Compound  Symmetry  Theory  Result
TaBe12  I4/mmm  r2SCAN  unscreened plasma energy of free electrons 4.86 eV; least unscreened plasma energy over polarisations 4.39 eV; lowest plasmon 20.03 eV; sunlight absorbed by an opaque piece 44 %; daylight through a 10 nm film 24 %; width of hyperbolic range 0.00 eV
CuPdSe4  P2/c  r2SCAN  unscreened plasma energy of free electrons 2.76 eV; least unscreened plasma energy over polarisations 2.61 eV; lowest plasmon 19.02 eV; sunlight absorbed by an opaque piece 52 %; daylight through a 10 nm film 25 %; width of hyperbolic range 0.00 eV
Y2Bi2O7  Fd-3m  r2SCAN  unscreened plasma energy of free electrons 1.31 eV; lowest plasmon 0.78 eV; width of clear window above plasmon 1.36 eV; sunlight absorbed by an opaque piece 81 %; daylight through a 10 nm film 77 %; mean interband ε2 from 800 to 2500 nm 0.11
Ba3In2Sn9  Immm  r2SCAN  unscreened plasma energy of free electrons 3.63 eV; least unscreened plasma energy over polarisations 2.68 eV; lowest plasmon 11.28 eV; plasmonic quality −ε1/ε2 at 633 nm 0.48; sunlight absorbed by an opaque piece 33 %; daylight through a 10 nm film 21 %
FePt5Cu2  I4/mmm  r2SCAN  unscreened plasma energy of free electrons 4.47 eV; least unscreened plasma energy over polarisations 4.27 eV; lowest plasmon 23.24 eV; plasmonic quality −ε1/ε2 at 633 nm 0.40; sunlight absorbed by an opaque piece 30 %; daylight through a 10 nm film 15 %
Ni3FeSe4  P-43m  r2SCAN  unscreened plasma energy of free electrons 2.81 eV; lowest plasmon 18.33 eV; plasmonic quality −ε1/ε2 at 633 nm 0.43; sunlight absorbed by an opaque piece 56 %; daylight through a 10 nm film 49 %; mean interband ε2 from 800 to 2500 nm 16
Tl2GaF8  C2/m  r2SCAN  unscreened plasma energy of free electrons 2.27 eV; least unscreened plasma energy over polarisations 1.54 eV; lowest plasmon 1.91 eV; interband onset 4.52 eV; width of clear window above plasmon 2.60 eV; sunlight absorbed by an opaque piece 68 %
TaPd9Zn2  P4/mmm  r2SCAN  unscreened plasma energy of free electrons 3.92 eV; least unscreened plasma energy over polarisations 2.82 eV; sunlight absorbed by an opaque piece 39 %; daylight through a 10 nm film 13 %; width of hyperbolic range 0.00 eV; mean interband ε2 from 800 to 2500 nm 35
La6Sn2CN  Fm-3m  r2SCAN  unscreened plasma energy of free electrons 3.65 eV; lowest plasmon 11.57 eV; sunlight absorbed by an opaque piece 53 %; daylight through a 10 nm film 30 %; mean interband ε2 from 800 to 2500 nm 17
KSrPd4  F-43m  r2SCAN  unscreened plasma energy of free electrons 3.64 eV; lowest plasmon 8.51 eV; plasmonic quality −ε1/ε2 at 633 nm 0.29; sunlight absorbed by an opaque piece 46 %; daylight through a 10 nm film 29 %; mean interband ε2 from 800 to 2500 nm 18
Ba2AlSn3  Cm  r2SCAN  unscreened plasma energy of free electrons 2.68 eV; least unscreened plasma energy over polarisations 2.38 eV; lowest plasmon 10.54 eV; sunlight absorbed by an opaque piece 57 %; daylight through a 10 nm film 26 %; width of hyperbolic range 0.00 eV
Re7B3  P63mc  r2SCAN  unscreened plasma energy of free electrons 3.16 eV; least unscreened plasma energy over polarisations 3.09 eV; sunlight absorbed by an opaque piece 38 %; daylight through a 10 nm film 16 %; width of hyperbolic range 0.00 eV; mean interband ε2 from 800 to 2500 nm 61